[transition-state theory with Eckart tunneling on CCSD(T)//ωB97X-D3(BJ)] exchange reaction WH2F4(g) + SiH4(g) → WH3F3(g) + SiH3F(g) (remark: not checked against measurements; a structure keeps a stray imaginary mode; its basis overbinds saddles with such heavy atoms, so the barrier is probably too low): log10 rate constant (cm3 molecule-1 s-1, 100 °C, high-P limit) = -15.3, log10 rate constant (cm3 molecule-1 s-1, 200 °C, high-P limit) = -14.9, log10 rate constant (cm3 molecule-1 s-1, 300 °C, high-P limit) = -14.6, log10 rate constant (cm3 molecule-1 s-1, 400 °C, high-P limit) = -14.3
[transition-state theory with Eckart tunneling on PBE0-D3(BJ)//ωB97X-D3(BJ)] gas-phase proton-transfer reaction SiF3I + HI → SiF2I2 + HF (remark: the same calculation in ωB97M-V missed its lab check on rates): log10 rate constant (cm3 molecule-1 s-1, 100 °C, high-P limit) = -36.0, log10 rate constant (cm3 molecule-1 s-1, 200 °C, high-P limit) = -31.2, log10 rate constant (cm3 molecule-1 s-1, 300 °C, high-P limit) = -28.0, log10 rate constant (cm3 molecule-1 s-1, 400 °C, high-P limit) = -25.8
[transition-state theory with Eckart tunneling on r2SCAN-D4//ωB97X-D3(BJ)] exchange reaction SiH2F2(g) + BH3(g) → SiH3F(g) + BH2F(g) (remark: not checked against measurements): log10 rate constant (cm3 molecule-1 s-1, 100 °C, high-P limit) = -18.7, log10 rate constant (cm3 molecule-1 s-1, 200 °C, high-P limit) = -17.6, log10 rate constant (cm3 molecule-1 s-1, 300 °C, high-P limit) = -16.8, log10 rate constant (cm3 molecule-1 s-1, 400 °C, high-P limit) = -16.2
[transition-state theory with Eckart tunneling on PW6B95-D3(BJ)//ωB97X-D3(BJ)] gas-phase protolysis Si(CH3)3(N(CH3)2) + CH3SH → Si(CH3)2(N(CH3)2)(SCH3) + CH4 (remark: the same calculation in ωB97M-V missed its lab check on rates): log10 rate constant (cm3 molecule-1 s-1, 100 °C, high-P limit) = -42.9, log10 rate constant (cm3 molecule-1 s-1, 200 °C, high-P limit) = -37.1, log10 rate constant (cm3 molecule-1 s-1, 300 °C, high-P limit) = -33.3, log10 rate constant (cm3 molecule-1 s-1, 400 °C, high-P limit) = -30.6
[transition-state theory with Eckart tunneling on ωB97M-V//ωB97X-D3(BJ)] gas-phase protolysis WH2Cp2 + H2O2 → WH(OOH)Cp2 + H2 (remark: this method missed its lab check on rates): log10 rate constant (cm3 molecule-1 s-1, 100 °C, high-P limit) = -42.1, log10 rate constant (cm3 molecule-1 s-1, 200 °C, high-P limit) = -36.1, log10 rate constant (cm3 molecule-1 s-1, 300 °C, high-P limit) = -32.1, log10 rate constant (cm3 molecule-1 s-1, 400 °C, high-P limit) = -29.3
[transition-state theory with Eckart tunneling on PW6B95-D3(BJ)//ωB97X-D3(BJ)] gas-phase proton-transfer reaction SiF3NH2 + NH3 → SiF2(NH2)2 + HF (remark: the same calculation in ωB97M-V missed its lab check on rates): log10 rate constant (cm3 molecule-1 s-1, 100 °C, high-P limit) = -26.8, log10 rate constant (cm3 molecule-1 s-1, 200 °C, high-P limit) = -24.1, log10 rate constant (cm3 molecule-1 s-1, 300 °C, high-P limit) = -22.3, log10 rate constant (cm3 molecule-1 s-1, 400 °C, high-P limit) = -21.0
[transition-state theory with Eckart tunneling on CCSD(T)//ωB97X-D3(BJ)] Nb(CH3)3Cl2 + SiCl2 → Nb(SiCl2CH3)(CH3)2Cl2 (insertion, gas phase) (remark: the same calculation in ωB97M-V missed its lab check on rates; a lower saddle may exist; may be far slower at low pressure; its basis overbinds saddles with such heavy atoms, so the barrier is probably too low): log10 rate constant (cm3 molecule-1 s-1, 100 °C, high-P limit) = -17.0, log10 rate constant (cm3 molecule-1 s-1, 200 °C, high-P limit) = -16.5, log10 rate constant (cm3 molecule-1 s-1, 300 °C, high-P limit) = -16.2, log10 rate constant (cm3 molecule-1 s-1, 400 °C, high-P limit) = -15.9
[transition-state theory with Eckart tunneling on PBE0-D3(BJ)//ωB97X-D3(BJ)] the gas-phase ligand exchange In(CH3)3 + SiCl(CH3)3 → In(CH3)2Cl + Si(CH3)4 (remark: not checked against measurements): log10 rate constant (cm3 molecule-1 s-1, 100 °C, high-P limit) = -33.6, log10 rate constant (cm3 molecule-1 s-1, 200 °C, high-P limit) = -29.8, log10 rate constant (cm3 molecule-1 s-1, 300 °C, high-P limit) = -27.4, log10 rate constant (cm3 molecule-1 s-1, 400 °C, high-P limit) = -25.6
[transition-state theory with Eckart tunneling on ωB97M-V//ωB97X-D3(BJ)] the gas-phase ligand exchange Sb(N(CH3)2)3 + Al(CH3)3 → Sb(N(CH3)2)2(CH3) + Al(N(CH3)2)(CH3)2 (remark: not checked against measurements; overstated, as the saddle lies below the reactants): log10 rate constant (cm3 molecule-1 s-1, 100 °C, high-P limit) = -15.5, log10 rate constant (cm3 molecule-1 s-1, 200 °C, high-P limit) = -15.6, log10 rate constant (cm3 molecule-1 s-1, 300 °C, high-P limit) = -15.6, log10 rate constant (cm3 molecule-1 s-1, 400 °C, high-P limit) = -15.6
[transition-state theory with Eckart tunneling on PBE0-D3(BJ)//ωB97X-D3(BJ)] the gas-phase reaction MoH2Cp2 + Si(NH2)(OSiH3)3 → MoH2(NH2)Cp + Si(OSiH3)3(cyclo[CHCHCHCHCH]), second reactant: a molecular model of an amino group on oxide; surface modeled: silicon oxynitride (remark: not checked against measurements; another of the model's groups binds in the highest saddle, which may lie too low; part of the path wasn't followed, so the barrier may be higher): log10 rate constant (cm3 molecule-1 s-1, 100 °C, high-P limit) = -50.0, log10 rate constant (cm3 molecule-1 s-1, 200 °C, high-P limit) = -43.3, log10 rate constant (cm3 molecule-1 s-1, 300 °C, high-P limit) = -38.8, log10 rate constant (cm3 molecule-1 s-1, 400 °C, high-P limit) = -35.7
[transition-state theory with Eckart tunneling on PBE0-D3(BJ)//ωB97X-D3(BJ)] RhCl3 + CH3CH2I → Rh(C2H5)Cl3I (gas phase, oxidative addition) (remark: the same calculation in ωB97M-V missed its lab check on rates; a ground state's spin is unsure; needs a change of spin, so may be far slower; another path, which needs no crossing of spins, may set the rate; may be far slower at low pressure; backside and radical paths weren't searched): log10 of the high-pressure rate constant k_∞ (cm³ molecule⁻¹ s⁻¹) on the triplet potential energy surface at T = 100 °C = -15.8, log10 of the high-pressure rate constant k_∞ (cm³ molecule⁻¹ s⁻¹) on the triplet potential energy surface at T = 200 °C = -15.5, log10 of the high-pressure rate constant k_∞ (cm³ molecule⁻¹ s⁻¹) on the triplet potential energy surface at T = 300 °C = -15.2, log10 of the high-pressure rate constant k_∞ (cm³ molecule⁻¹ s⁻¹) on the triplet potential energy surface at T = 400 °C = -15.0
[transition-state theory with Eckart tunneling on PW6B95-D3(BJ)//ωB97X-D3(BJ)] gas-phase proton-transfer reaction RhF6 + CH3OH → Rh(CH3O)F5 + HF (remark: the same calculation in ωB97M-V missed its lab check on rates; in ωB97M-V at 300 °C it's limited by collisions, so only an upper bound; a structure keeps a stray imaginary mode; needs a change of spin, so may be far slower; overstated, as the saddle lies below the reactants): log10 k at 100 °C (quartet path, high-pressure limit, k in cm³ molecule⁻¹ s⁻¹) = -9.4, log10 k at 200 °C (quartet path, high-pressure limit, k in cm³ molecule⁻¹ s⁻¹) = -9.3, log10 k at 300 °C (quartet path, high-pressure limit, k in cm³ molecule⁻¹ s⁻¹) = -9.3, log10 k at 400 °C (quartet path, high-pressure limit, k in cm³ molecule⁻¹ s⁻¹) = -9.3
[transition-state theory with Eckart tunneling on ωB97M-V//ωB97X-D3(BJ)] the gas-phase abstraction Al(CH3)2Cl + Br → Al(CH2)(CH3)Cl + HBr (remark: the pair may be trapped as a complex): log10 rate constant (cm3 molecule-1 s-1, 100 °C, high-P limit) = -17.7, log10 rate constant (cm3 molecule-1 s-1, 200 °C, high-P limit) = -16.3, log10 rate constant (cm3 molecule-1 s-1, 300 °C, high-P limit) = -15.4, log10 rate constant (cm3 molecule-1 s-1, 400 °C, high-P limit) = -14.7
[transition-state theory with Eckart tunneling on ωB97M-V//ωB97X-D3(BJ)] gas-phase reaction CpRh(C2H4)2 + PH3 → Rh(C2H4)2(PH2) + C5H6 (remark: this method missed its lab check on rates): log10 rate constant (cm3 molecule-1 s-1, 100 °C, high-P limit) = -34.5, log10 rate constant (cm3 molecule-1 s-1, 200 °C, high-P limit) = -30.2, log10 rate constant (cm3 molecule-1 s-1, 300 °C, high-P limit) = -27.3, log10 rate constant (cm3 molecule-1 s-1, 400 °C, high-P limit) = -25.2
[transition-state theory with Eckart tunneling on PBE0-D3(BJ)//ωB97X-D3(BJ)] gas-phase abstraction reaction of HfI4 with GeH3 to give HfI3 and GeH3I (remark: not checked against measurements; part of the path wasn't followed, so the barrier may be higher; strong spin-orbit coupling is left out): log10 rate constant (cm3 molecule-1 s-1, 100 °C, high-P limit) = -19.6, log10 rate constant (cm3 molecule-1 s-1, 200 °C, high-P limit) = -18.4, log10 rate constant (cm3 molecule-1 s-1, 300 °C, high-P limit) = -17.5, log10 rate constant (cm3 molecule-1 s-1, 400 °C, high-P limit) = -16.9
[transition-state theory with Eckart tunneling on ωB97M-V//ωB97X-D3(BJ)] the gas-phase oxidative addition Pt(acac)2 + CH3CH2I → Pt(C2H5)(acac)2I, acac: acetylacetonate (remark: this method missed its lab check on rates; may be far slower at low pressure; backside and radical paths weren't searched): log10 rate constant (cm3 molecule-1 s-1, 100 °C, high-P limit) = -39.0, log10 rate constant (cm3 molecule-1 s-1, 200 °C, high-P limit) = -33.8, log10 rate constant (cm3 molecule-1 s-1, 300 °C, high-P limit) = -30.4, log10 rate constant (cm3 molecule-1 s-1, 400 °C, high-P limit) = -28.0